First-principles data

crystal, space group, system, functional, substitution energy E_sub [eV]
La₅Ag, No. 123, "Zn_Ag, on 1 of 4 sublattice sites", PBEsol, -0.06